{"compound": "(100)-oriented orthorhombic Hf0.5Zr0.5O2 on amorphous SiO2", "system": "Zr atom (bonded to 6 O at 1.98 to 2.25 Å; 2.5 Å from the defect's centre; 6.5 Å into the orthorhombic Hf0.5Zr0.5O2 from the other interface) at an O vacancy (charge +2; 4.5 Å into the orthorhombic Hf0.5Zr0.5O2 from the interface) in a stack", "method": "HSE06 hybrid DFT", "remark": "one small model of the interface; the alloy is an ordered stand-in; includes a wider rearrangement of the stack", "ground-state intrinsic atomic orbital (IAO) charge on the zirconium atom [e]": 1.58}
{"compound": "amorphous ZrO2/amorphous Al2O3 heterostructure", "system": "Zr atom (bonded to 5 O at 1.92 to 2.28 Å; 1.8 Å from the defect's centre; 4.5 Å into the amorphous ZrO2 from the interface) at an O vacancy (charge 0; 5.7 Å into the amorphous ZrO2 from the interface) in a stack", "method": "HSE06 hybrid DFT", "remark": "one small model of the interface; includes a wider rearrangement of the stack", "ground-state intrinsic atomic orbital (IAO) charge on the zirconium atom [e]": 1.34}